compound	space group	case	theory	surface energy [J/m²]
tetragonal Au2BeSiTe4	#82	(102) surface	DFT (r2SCAN)	0.26